Task: estimate the DFT (r2SCAN) result for an O atom (bonded to 2 Ga and 2 Zn; to 2 Ga and 1 Zn without the defect; 3.24 Å from the defect) at an O vacancy (charge +2; the missing O was bonded to 1 Ga and 2 Zn; nearest metals Zn at 2.3 Å, Zn at 3.0 Å, Ga at 3.4 Å, Zn at 3.5 Å and Ga at 3.6 Å) in InGaZnO4 in the amorphous phase (remark: such values missed their lab check; a learned potential made the glass; includes a lasting rearrangement of the glass).
Answer: NQCC C_Q for ¹⁷O 2.23 MHz and EFG asymmetry parameter η 0.64